DFT results

1. rhombohedral Li8PbO6 (octalithium plumbate) (R-3), under +4.5% shear between [1-100] and [0001]: PET-MAD-S 1.6 (machine-learned potential) E_strain 3.412 meV atom⁻¹, shear stress σs 2.714 GPa
2. orthorhombic In3AlN2Sb2 (Cmm2), under 1 GPa pressure: rev-vdW-DF2 atomic volume 22.6 Å³ per atom
3. trigonal Hf3S3Te2Se (P31m), uniaxial strain ∥ [11-20]: +2%, transverse dimensions constant: rev-vdW-DF2 (remark: doubtful) density of electronic states g(E) within roughly 0.2 eV on either side of the Fermi level 0.059 states/eV per atom
4. cubic Na2CdGe (F-43m): PBE atomic volume 22.2 Å³ per atom
5. simple cubic elemental tin: r²SCAN (remark: doubtful) density of electronic states g(E) within roughly 0.2 eV on either side of the Fermi level 0.549 states/eV per atom
6. tetragonal TiNbC2 (P4/mmm), (001) plane strained biaxially by +3%: PBEsol a 3.192 Å, c lattice constant 4.324 Å, calculated density 6.211 g/cm^3, nearest-neighbor distance averaged over all atoms 2.162 Å, shortest C–X distance (X in the first shell) 2.162 Å, longest C–X distance (X = first-shell neighbor) 2.257 Å
7. trigonal CdHgTe2 (P3m1), 38% unlike-species pairs, P3m1 ordering: PBE a 4.691 Å, c lattice constant 30.75 Å, calculated density 6.438 g/cm^3, nearest-neighbor distance averaged over all atoms 2.874 Å
8. rhombohedral Ni3Cu3Al2 (R-3m): PET-OMat-S (machine-learned potential) (remark: without LO-TO splitting) highest phonon wavenumber at q = 0 (without LO–TO splitting) 314 1/cm
9. monoclinic In6P5As (Cm): PBE calculated smallest valence-to-conduction band gap at the same k-point 0.485 eV
10. CdI2-type MgI2 (P-3m1), -1.6% biaxial strain in the (0001) plane: r2SCAN+D3(BJ) E_strain 3.538 meV atom⁻¹, mean biaxial stress (tension positive) -1.059 GPa
11. Hg2TeS (P4/mmm): MACE-MPA-0 (machine-learned potential) (remark: doubtful: it relaxed to a cell whose proportions differ from the given one's by over 8%) formation energy 0.32 eV per atom
12. tetragonal Pb6SnSe7 (I4/mmm): GFN1-xTB (tight binding) lowest zone-centre optic mode frequency (negative when imaginary) -41.72 1/cm